We ran rev-vdW-DF2 on Al(CH₃)₂F* dissociation to Al(CH₃)₂* + F* at the (110) surface of molybdenum (remark: this method missed its lab check) and found that its saddle-point energy with respect to the gaseous reactant is -1.20 eV.
When the reaction Rh(acac)(cod)* → Rh(CH3C(O)CHC(CH2)O)(cod)* + H* on Rh(111) precovered with 1.3 acac per nm² (1.57 nm² cell, acac: acetylacetonate, cod: 1,5-cyclooctadiene) is calculated with RPBE//rev-vdW-DF2 (remark: any barrier to entering the layer is left out), the saddle-point energy with respect to the gaseous reactant is 2.03 eV.
We ran rev-vdW-DF2 on SiH₃Br* → SiH₃* + Br* on Si-terminated C54-TiSi₂(111) (17.6 preadsorbed Si/nm²) (lateral cell area: 1.36 nm²) (remark: this method missed its lab check on clean surfaces' barriers; the layer has a lower arrangement that the search missed; the surface itself rearranges; counts from the reactant's rearranged layer; the search may have missed a lower arrangement of the layer) and found that its saddle-point energy with respect to the gaseous reactant is -0.14 eV.
When the reaction Ru(EtCp)(dmpd)* → Ru(EtCp)* + dmpd* on Ru(0001) precovered with 1.3 dmpd per nm² (1.59 nm² cell, dmpd: 2,4-dimethylpentadienyl) is calculated with RPBE//rev-vdW-DF2 (remark: any barrier to entering the layer is left out; only an estimate, as no saddle converged), the saddle-point energy with respect to the gaseous reactant is 3.06 eV.
We ran RPBE//rev-vdW-DF2 on the reaction Cu(acac)2* → Cu(acac)* + acac* on Al-terminated θ-CuAl2(001) precovered with 21.9 Cu per nm² (1.83 nm² cell, acac: acetylacetonate) (remark: the barrier may be far too high, as the path may not begin at the reactant's lowest pose; the surface itself rearranges; counts from the reactant's rearranged layer; the layer is metastable; the top lies below the separated reactants or products) and found that its saddle-point energy with respect to the gaseous reactant is -0.90 eV.
We ran optB88-vdW//rev-vdW-DF2 on CH₃OH(a) → CH₃O(a) + H(a) on the Ir(111) surface with a preadsorbed fluorine density of 13.6 atoms/nm² (lateral cell area: 1.03 nm²) (remark: the same calculation in rev-vdW-DF2 missed its lab check on clean surfaces' barriers; any barrier to entering the layer is left out) and found that its saddle-point energy with respect to the gaseous reactant is -0.29 eV.
We ran RPBE//rev-vdW-DF2 on Co(CH₂CHCH₂)(CO)₃* → Co(CH₂CHCH₂)(CO)₂* + CO* on Si-terminated CoSi₂(111) and found that its saddle-point energy with respect to the gaseous reactant is 1.13 eV.
We ran RPBE//rev-vdW-DF2 on H₂O* → OH* + H* on O-precovered, Si-terminated tetragonal MoSi₂(112) (7.3 O/nm²) (lateral cell area: 1.24 nm²) (remark: the layer has a lower arrangement that the search missed; the barrier may be too high, as the path starts above the reactants' lowest state; the surface itself rearranges; counts from the reactant's rearranged layer; the top may be too high, as its layer is in a higher form than the reactant's; may include a further rebuilding of the surface; any barrier to entering the layer is left out) and found that its saddle-point energy with respect to the gaseous reactant is 0.54 eV.